First-principles data

## AlIn₆N₇ (space group R3m)
GGA-PBEsol results
polycrystalline shear modulus in the Voigt-Reuss-Hill approximation: 55.83 GPa
Young's modulus E in the Hill approximation: 148.1 GPa
C11: 230.9 GPa
C12: 101.4 GPa
C13: 86.10 GPa
C33: 270.1 GPa

## ScZn₂ (space group Fd3̄m)
PET-MAD-S 1.6 (machine-learned potential) results
polycrystalline shear modulus in the Voigt-Reuss-Hill approximation: 48.97 GPa
Young's modulus E in the Hill approximation: 120.8 GPa
energy difference ΔE with respect to the P6/mmm phase: 23.43 meV atom⁻¹
VRH Poisson's ratio: 0.233
polycrystalline longitudinal sound velocity: 4.868 km s⁻¹
polycrystalline shear wave velocity: 2.872 km s⁻¹

## SrCaCd4Se6 (space group C2)
GGA-PBEsol results
polycrystalline shear modulus in the Voigt-Reuss-Hill approximation: 27.58 GPa
Young's modulus E in the Hill approximation: 71.68 GPa
maximum phonon frequency at Γ (simulation cell): 205.9 cm-1
VRH Poisson's ratio: 0.300
polycrystalline longitudinal sound velocity: 3.992 km s⁻¹
polycrystalline shear wave velocity: 2.135 km s⁻¹

## Al₂CS (space group P4̄m2)
PET-OMat-S (machine-learned potential) results
polycrystalline shear modulus in the Voigt-Reuss-Hill approximation: 67.49 GPa
Young's modulus E in the Hill approximation: 168.6 GPa
C11: 240.4 GPa
C12: 20.59 GPa
C13: 75.00 GPa
C33: 184.3 GPa

## Ba3Mg2As4 (space group C2/m)
SOGGA results
polycrystalline shear modulus in the Voigt-Reuss-Hill approximation: 27.59 GPa
Young's modulus E in the Hill approximation: 68.48 GPa
VRH Poisson's ratio: 0.241
polycrystalline longitudinal sound velocity: 4.045 km s⁻¹
polycrystalline shear wave velocity: 2.363 km s⁻¹
θ_D from the mean sound velocity: 255.8 K

## AgI₄Li₂Na (space group I4̄2m)
MACE-MPA-0 (machine-learned potential) results
polycrystalline shear modulus in the Voigt-Reuss-Hill approximation: 2.73 GPa
Young's modulus E in the Hill approximation: 7.72 GPa
C11: 16.73 GPa
C12: 13.51 GPa
C13: 14.24 GPa
C33: 17.88 GPa

## Au2InO4 (space group I41/a)
SevenNet-0 (machine-learned potential) results
remark: doubtful: the cell is unstable against strain in DFT
polycrystalline shear modulus in the Voigt-Reuss-Hill approximation: 42.24 GPa
Young's modulus E in the Hill approximation: 113.9 GPa
C11: 205.4 GPa
C12: 107.6 GPa
C13: 85.12 GPa
C33: 172.0 GPa

## AlTa (space group Cmmm)
PET-OMAD-S (machine-learned potential) results
remark: doubtful
polycrystalline shear modulus in the Voigt-Reuss-Hill approximation: 53.10 GPa
Young's modulus E in the Hill approximation: 143.3 GPa
VRH Poisson's ratio: 0.350
polycrystalline longitudinal sound velocity: 4.660 km s⁻¹
polycrystalline shear wave velocity: 2.240 km s⁻¹
θ_D from the mean sound velocity: 295.6 K

## ordered Sn₀.₅Ge₀.₂₅Si₀.₂₅ (space group Pmm2)
HSE results
polycrystalline shear modulus in the Voigt-Reuss-Hill approximation: 38.91 GPa
Young's modulus E in the Hill approximation: 95.60 GPa
VRH Poisson's ratio: 0.229
Vickers hardness (empirical model): 5.875 GPa
polycrystalline longitudinal sound velocity: 4.680 km s⁻¹
polycrystalline shear wave velocity: 2.776 km s⁻¹

## AgHg2InS4 (space group I-42m)
PET-MAD-S 1.6 (machine-learned potential) results
polycrystalline shear modulus in the Voigt-Reuss-Hill approximation: 11.21 GPa
Young's modulus E in the Hill approximation: 31.47 GPa
C11: 62.46 GPa
C12: 52.56 GPa
C13: 49.99 GPa
C33: 59.83 GPa

## Ti4Zn3 (space group P6/mmm)
SevenNet-0 (machine-learned potential) results
polycrystalline shear modulus in the Voigt-Reuss-Hill approximation: 23.14 GPa
Young's modulus E in the Hill approximation: 64.96 GPa
C11: 126.7 GPa
C12: 93.00 GPa
C13: 99.58 GPa
C33: 205.8 GPa

## CaO₇Ti₂Zr (space group C2)
MACE-MPA-0 (machine-learned potential) results
polycrystalline shear modulus in the Voigt-Reuss-Hill approximation: 40.12 GPa
Young's modulus E in the Hill approximation: 108.3 GPa
VRH Poisson's ratio: 0.350
polycrystalline longitudinal sound velocity: 7.041 km s⁻¹
polycrystalline shear wave velocity: 3.381 km s⁻¹
θ_D from the mean sound velocity: 463.2 K

## Al₂CaSSe₃ (space group Ccc2)
PET-OMAD-S (machine-learned potential) results
polycrystalline shear modulus in the Voigt-Reuss-Hill approximation: 19.91 GPa
Young's modulus E in the Hill approximation: 50.59 GPa
maximum phonon frequency at Γ (simulation cell): 465.4 cm-1
E_mix (ref. CaAl₂Se₄ and CaAl₂S₄, both Cccm): 7.545 meV atom⁻¹
VRH Poisson's ratio: 0.270
polycrystalline longitudinal sound velocity: 4.170 km s⁻¹

## Ge₃SSe₃Sn₃Te₂ (space group Cm)
PET-OMAD-S (machine-learned potential) results
polycrystalline shear modulus in the Voigt-Reuss-Hill approximation: 21.09 GPa
Young's modulus E in the Hill approximation: 53.82 GPa
maximum phonon frequency at Γ (simulation cell): 212.1 cm-1
E_mix (ref. Sn₃Ge₃Se₄Te₂ and Sn₃Ge₃S₄Te₂, both Cm): -1.748 meV atom⁻¹
VRH Poisson's ratio: 0.276
polycrystalline longitudinal sound velocity: 3.374 km s⁻¹

## Bi2OSe2 (space group C2/m)
SevenNet-0+D3(BJ) (machine-learned potential) results
polycrystalline shear modulus in the Voigt-Reuss-Hill approximation: 11.09 GPa
Young's modulus E in the Hill approximation: 30.39 GPa
VRH Poisson's ratio: 0.370

## AlAs₂In₂Sb (space group Imm2)
PET-OMat-S (machine-learned potential) results
polycrystalline shear modulus in the Voigt-Reuss-Hill approximation: 25.90 GPa
Young's modulus E in the Hill approximation: 65.97 GPa
VRH Poisson's ratio: 0.273
Vickers hardness (empirical model): 3.911 GPa
polycrystalline longitudinal sound velocity: 4.106 km s⁻¹
polycrystalline shear wave velocity: 2.294 km s⁻¹

## ordered Mg₀.₇₅Cd₀.₂₅O (space group P3m1)
PET-OMAD-S (machine-learned potential) results
polycrystalline shear modulus in the Voigt-Reuss-Hill approximation: 37.19 GPa
Young's modulus E in the Hill approximation: 100.4 GPa
C11: 157.9 GPa
C12: 87.76 GPa
C13: 80.76 GPa
C33: 195.6 GPa

## Al₂Ga₂NP₃ (space group P3m1)
SevenNet-0 (machine-learned potential) results
polycrystalline shear modulus in the Voigt-Reuss-Hill approximation: 32.14 GPa
Young's modulus E in the Hill approximation: 85.97 GPa
C11: 128.0 GPa
C12: 74.25 GPa
C13: 59.72 GPa
C33: 150.6 GPa

## AlTi₂W (space group P4/mmm)
PET-OMat-S (machine-learned potential) results
polycrystalline shear modulus in the Voigt-Reuss-Hill approximation: 70.51 GPa
Young's modulus E in the Hill approximation: 181.0 GPa
C11: 219.5 GPa
C12: 122.8 GPa
C13: 93.49 GPa
C33: 200.5 GPa

## AgAl₃IrMo₃ (space group P3m1)
GGA-PBEsol results
polycrystalline shear modulus in the Voigt-Reuss-Hill approximation: 57.66 GPa
Young's modulus E in the Hill approximation: 154.9 GPa
C11: 269.2 GPa
C12: 124.7 GPa
C13: 101.6 GPa
C33: 291.0 GPa

## Ni₂O₇PTa (space group Cm)
MACE-MPA-0 (machine-learned potential) results
remark: not the ground state
polycrystalline shear modulus in the Voigt-Reuss-Hill approximation: 49.83 GPa
Young's modulus E in the Hill approximation: 130.9 GPa
VRH Poisson's ratio: 0.314
polycrystalline longitudinal sound velocity: 5.805 km s⁻¹
polycrystalline shear wave velocity: 3.023 km s⁻¹
θ_D from the mean sound velocity: 437.2 K

## GaNbO₄ (gallium niobate) (space group F4̄3m)
GGA-PBEsol results
polycrystalline shear modulus in the Voigt-Reuss-Hill approximation: 16.75 GPa
Young's modulus E in the Hill approximation: 47.38 GPa
C11: 105.7 GPa
C12: 84.88 GPa
C44: 23.06 GPa

## TeO₂ (tellurium dioxide) (space group Fdd2)
GGA-PBEsol results
remark: doubtful: it relaxed to a cell whose proportions differ from the given one's by over 8%
polycrystalline shear modulus in the Voigt-Reuss-Hill approximation: 20.00 GPa
Young's modulus E in the Hill approximation: 50.85 GPa
VRH Poisson's ratio: 0.271
polycrystalline longitudinal sound velocity: 3.333 km s⁻¹
polycrystalline shear wave velocity: 1.867 km s⁻¹
expt.: TeO2 (P41212): Young's modulus = 45 GPa, transverse speed of sound = 0.617 km/s (slow shear wave); TeO2 (paratellurite, P41212): shear modulus = 20.4 GPa (298 K, isotropic average); TeO2 (tetragonal, P41212): Poisson's ratio = 0.303 (293 K, Hill average from single-crystal constants, ultrasonic pulse), longitudinal speed of sound = 3.472 km/s (293 K, Hill average from single-crystal constants, ultrasonic pulse)

## RuAl2 (space group I4/mmm)
r²SCAN results
polycrystalline shear modulus in the Voigt-Reuss-Hill approximation: 137.1 GPa
Young's modulus E in the Hill approximation: 329.9 GPa
C11: 326.1 GPa
C12: 116.5 GPa
C13: 119.6 GPa
C33: 302.2 GPa